At the r2SCAN+U level, Ruddlesden-Popper Sr3Co2O7 shows a net spin moment of 0.50 μB per atom. At the DFT-r2SCAN level, Fe1 S8 Zr4 in C2/m shows a net spin moment of 0.00 μB per atom. At the DFT-r2SCAN level, Al1 Co6 Ga5 in Cmmm shows a net spin moment of 0.00 μB per atom. At the r2SCAN+U level, CsNpF6 in R-3 shows a net spin moment of 0.25 μB per atom. According to DFT-r2SCAN, Ni12RhGa3 in P4/mmm has a net spin moment of 0.40 μB per atom. At the DFT-r2SCAN level, Fe5 Pd1 in Cmmm shows a net spin moment of 2.43 μB per atom. At the DFT-r2SCAN level, Ga1 Mg1 Sc3 in Cmcm shows a net spin moment of 0.17 μB per atom. At the r2SCAN+U level, Be2 F8 Mo1 Tl1 in R-3 shows a net spin moment of 0.25 μB per atom.